transition state of the gas-phase abstraction Ru(cod)(CO)3 + Cl → Ru(cyclo[CH2CH2CHCHCH2CHCHCH])(CO)3 + HCl, doublet path; cod: 1,5-cyclooctadiene
functional: ωB97X-D3(BJ)
C-H distance (breaking bond): 1.38 Å
C-H Mayer bond order (breaking bond): 0.42
Cl-H distance (forming bond): 1.56 Å
Cl-H Mayer bond order (forming bond): 0.51

Al(CH$_2$)(CH$_3$)$_2$···NH$_3$ product complex formed by gas-phase abstraction from Al(CH$_3$)$_3$ by NH$_2$, doublet spin state
functional: ωB97X-D3(BJ)
C-H distance (bond that the reaction breaks): 3.27 Å
C-H Mayer bond order (bond that the reaction breaks): 0.00
N-H distance (bond that the reaction forms): 1.02 Å
N-H Mayer bond order (bond that the reaction forms): 0.96

transition state of the gas-phase abstraction Cu(dmap)2 + CH3 → Cu(CH3N(CH3)CHCH(CH3)O)(dmap) + CH4, singlet path; dmap: 1-dimethylamino-2-propoxide
functional: ωB97X-D3(BJ)
C-H distance (breaking bond): 1.72 Å
C-H Mayer bond order (breaking bond): 0.25
C-H distance (forming bond): 2.25 Å
C-H Mayer bond order (forming bond): 0.08

gas-phase abstraction W((CH3)3CN)2(N(CH3)2)2 + OH → W(CH3C(CH2)(CH3)N)((CH3)3CN)(N(CH3)2)2 + H2O
functional: ωB97X-D3(BJ)
C-H distance (reacting bond in the first reactant): 1.10 Å
C-H Mayer bond order (reacting bond in the first reactant): 0.96
Hirshfeld charge on the W in the first reactant: 0.65 e
Hirshfeld charge on the C at the reaction site in the first reactant: -0.12 e

gas-phase abstraction W((CH3)3CN)2(N(CH3)2)2 + CH3 → W(CH3C(CH2)(CH3)N)((CH3)3CN)(N(CH3)2)2 + CH4
functional: ωB97X-D3(BJ)
C-H distance (reacting bond in the first reactant): 1.10 Å
C-H Mayer bond order (reacting bond in the first reactant): 0.96
Hirshfeld charge on the W in the first reactant: 0.65 e
Hirshfeld charge on the C at the reaction site in the first reactant: -0.12 e

product complex of the gas-phase abstraction Cu(P(CH3)3)(acac) + O → Cu(CH3C(O)CHC(CH2)O)(P(CH3)3) + OH, triplet; acac: acetylacetonate
functional: ωB97X-D3(BJ)
C-H distance (bond that the reaction breaks): 4.50 Å
C-H Mayer bond order (bond that the reaction breaks): 0.00
O-H distance (bond that the reaction forms): 0.96 Å
O-H Mayer bond order (bond that the reaction forms): 0.96

transition state of the gas-phase oxidative addition Rh(EtCp)(CO) + CH4 → RhH(EtCp)(CH3)(CO), spin multiplicity 1, reaction step 2/2
functional: ωB97X-D3(BJ)
C-H distance (bond that the reaction breaks): 1.48 Å
C-H Mayer bond order (bond that the reaction breaks): 0.37
Rh-C distance (bond that the reaction forms): 2.17 Å
Rh-C Mayer bond order (bond that the reaction forms): 0.66
Rh-H distance (bond that the reaction forms): 1.57 Å
Rh-H Mayer bond order (bond that the reaction forms): 0.62

gas-phase abstraction Si(CH3)3(N(CH3)2) + O → Si(CH2)(CH3)2(N(CH3)2) + OH
functional: ωB97X-D3(BJ)
C-H distance (reacting bond in the first reactant): 1.10 Å
C-H Mayer bond order (reacting bond in the first reactant): 0.92
Hirshfeld charge on the C at the reaction site in the first reactant: -0.24 e